Formula & Space group & System & Theory & Remark & Result \\
\hline
hafnon (HfSiO₄) & - & Ti–La defect pair (Ti_Hf–La_Hf), charge +1, spin 1, about C1 symmetry, nucleus: Ti with 7 O at 1.91 to 2.10 Å, part of the defect, 3.03 Å from the atom with the most spin & HSE & not checked against measurements & ⁴⁷Ti QCC -14.3 MHz; quadrupole asymmetry parameter 0.37 \\
monoclinic HfO2 & P21/c & Lu on Hf's site next to Ti on Hf's site, charge +2, spin 3/2, about C1 symmetry, nucleus: Ti with 7 O at 1.83 to 2.21 Å, part of the defect, 2.12 Å from the atom with the most spin & HSE & not checked against measurements & ⁴⁷Ti QCC -35.9 MHz; quadrupole asymmetry parameter 0.83 \\
zincblende GaP & F4̄3m, no. 216 & Ti incorporated on the Ga sublattice (Ti_Ga), charge 0, spin 1/2, about D2 symmetry, nucleus: Ti with 4 P at 2.42 to 2.43 Å, part of the defect and with the most spin & DD-PBE0 on HSE06 geometries & not checked against measurements & ⁴⁷Ti QCC 34.8 MHz \\
rutile TiO₂ & - & Tc incorporated on the Ti sublattice (Tc_Ti), charge +2, spin 1/2, about C2 symmetry, nucleus: Ti with 6 O at 1.93 to 2.07 Å, 3.63 Å from the atom with the most spin, mean of 4 alike & DD-PBE0 on HSE06 geometries & not checked against measurements & ⁴⁷Ti QCC -21.9 MHz \\